DFT-r2SCAN gives In4Sb2S9 (P-3c1) a maximum phonon wavenumber of 318 cm⁻¹, a mean phonon frequency of 167 cm⁻¹, a θ_D (from mean phonon frequency) of 321 K, a largest phonon band gap of 0 cm⁻¹, a zero-point energy (ZPE) of 31.1 meV per atom and a c_v at 298 K of 0.353 J/(g K).

DFT-r2SCAN gives BiAl2S4 (P4/nnc) (evaluated at temperature T = 600 K) a size of cubic forces relative to harmonic forces in per cent for classical thermal motion of 24, a percentage of the inverse lifetime of heat-carrying phonons due to four-phonon collisions of 14 and a percentage contribution of tunneling to thermal conductivity of 11.

DFT-r2SCAN gives Mn2SnS4 (Cmmm) (at 300 K) a lattice component of thermal conductivity (κ_l) of 2.7 W/(m·K), an isotopically pure lattice thermal conductivity of 2.7 W/(m·K), a κ_ph with boundary scattering for 100 nm grains of 1.9 W/(m·K), a lattice thermal diffusivity (D_lat) of 1.4 mm²/s, an isochoric heat capacity per unit volume of 1.90 MJ/(m³ K) and an anharmonic phonon line width in % of frequency (heat-capacity-weighted average) of 4.7.

DFT-r2SCAN predicts that half-Heusler HfRhSb (F-43m) (evaluated at temperature T = 300 K) has a phonon frequency at 50% of cumulative κ_lat (grain size 100 nm) of 95 cm⁻¹ and a phonon frequency at 90% of cumulative κ_lat (grain size 100 nm) of 154 cm⁻¹.